Formula  Case  Method  Remark  Shortest bond length As-Ru (to the surface) [Å]  Longest bond length As-Ru (to the surface) [Å]  Height above the adsorbate-free surface's top heavy atom [Å]
(2×2)-O/Ru(0001) (0.25 ML, hcp hollow)  As atom (bonded to 3 Ru of the surface) of reacted AsH3 (split into As (on Ru) and 3 × H (on Ru)), coverage 0.99 × 10¹⁴ cm⁻²  r2SCAN+rVV10  other products may be lower  2.40  2.46  0.8